DFT results

Calculations on an isolated V adatom on F-covered Si(111) (F bound 1:1 to the top-layer Si atoms) with r2SCAN+rVV10 (remark: may depend on the cell and k-mesh; an idealized termination) yield a shortest distance to an F atom at the transition state of the lowest-barrier hop of 2.10 angstrom, an elevation above the unadsorbed surface's outermost atom at the activated state of the easiest hop of 0.15 angstrom and an abs(μ_spin) on the adatom (Hirshfeld, easiest-hop saddle) of 3.45 Bohr magnetons.